## C-type Dy2O3, interstitial B atom (B_i)
r²SCAN results
remark: the spin is unsure; a lower state may be missing; this charge state isn't settled; 4f moments left out
B local moment for q = 0 (PAW sphere): 0.17 μ_B